compound; symmetry; functional; net moment [μB/atom]
orthorhombic Br4KNaPb; No. 74; r2SCAN; 0.00